Calculated properties

According to r2SCAN meta-GGA, 1:2:4 amorphous Ga-Sn-Zn oxide (Ga:Sn:Zn atomic ratio) (remark: a learned potential made the glass) has an average Sn-O bond length of 2.077 angstrom and an average Zn-O bond length of 2.022 angstrom.